Simulation summary

At the r²SCAN level, BiYLaTe (R3m, no. 160) shows a density of states within about 0.4 eV of the Fermi energy of 0.447 states/eV per atom.